Computed values

HSEsol gives a (110) surface slab of MgC2 (thickness of about 14 Å, with substitution of the outermost C by Ge) an electron affinity χ of 3.66 eV.
GGA-PBEsol gives a (11-20)-oriented CaAuAs surface (P6_3mc, hexagonal) (8.8-Å-thick slab) an electron affinity χ of 3.67 eV.
PBEsol+D3(BJ) predicts that the (010) surface of Ga3Al2P2Sb3 (Cm) (6.2 Å film) has an electron affinity χ of 4.78 eV.
MS1 gives a (100)-oriented Na4GaI5 surface (C2/m, monoclinic) (6.6-Å-thick slab) an electron affinity χ of 2.23 eV.
TM predicts that a freestanding sheet of GeO (Pca2_1, orthorhombic) (N = 2 layers) has an electron affinity χ of 3.02 eV.
HISS gives a (001)-oriented Sc3Ga2N5 surface (Immm, orthorhombic) (7.7-Å-thick slab) an electron affinity χ of 2.03 eV.
HISS gives a vanadium dopant on a tellurium site in a sheet of Te2SeO7 (substitution level 1/8) (remark: doubtful) an electron affinity χ of 5.56 eV.
SCAN+rVV10 predicts that a (11-20)-oriented KClF2 surface (R-3m, rhombohedral) (6.5-Å-thick slab) has an electron affinity χ of 2.68 eV.
N12 predicts that the (11-20) surface of MgPbS2 (R-3m) (5.8 Å film) has an electron affinity χ of 3.57 eV.
HSE predicts that a (010)-oriented CdSnGe2O6 surface (C2/c, monoclinic) (10.0-Å-thick slab) has an electron affinity χ of 3.54 eV.
r²SCAN gives the (11-20) surface of HgZn4S3Te2 (R3m) (6.1 Å film) an electron affinity χ of 3.83 eV.
HISS gives a (11-20)-oriented MgCd2ZnS4 surface (R3m, rhombohedral) (4.0-Å-thick slab) an electron affinity χ of 3.35 eV.
PBE0@PBE predicts that a (001)-oriented B1 AgCl surface (13.6-Å-thick slab) has an electron affinity χ of 3.78 eV. Experimentally, AgCl (Fm-3m) has an electron affinity of 3 eV.
GGA-PBEsol gives a (100)-oriented Tl2HSBr surface (P2_1/m, monoclinic) (12.0-Å-thick slab) an electron affinity χ of 3.03 eV.
BEEF-vdW predicts that a (010)-oriented Bi5Sb7 surface (Cm, monoclinic) (13.2-Å-thick slab) (remark: doubtful: the cells may differ in a second way, such as a distortion that only some of them made, so their differences needn't come from the stated change) has an electron affinity χ of 4.44 eV.
LDA predicts that a (010) surface slab of ScAlO3 (slab thickness of about 8 Å, indexed in the ordered cell, Sc atoms nearest the surface replaced with In) has an electron affinity χ of 4.47 eV.